| Crystal | System | Theory | Remark | Result |
|---|---|---|---|---|
| aqueous-phase conversion of [Sb(OH)4]⁻ to [Sb(HPO4)(OH)2(H2O)]⁻ by H3PO4 with release of H2O | ligand, in any protonation state: phosphate | DLPNO-CCSD(T)/CBS//B3LYP-D4 plus ωB97M-V/SMD solvation with no outer waters | not checked against measurements, and ωB97M-V/SMD's mean absolute error on binding constants is 8.1 log units | log10 of the equilibrium constant at 25 °C 15.5 |
| one Ir atom on free-standing pristine monolayer 1H-WSe2, at 2% biaxial tension | - | RPBE on r2SCAN+rVV10 geometries | not checked against measurements; may not be converged; a trap on the path costs more to leave | barrier to pass through the sheet from where it lands 0.87 eV |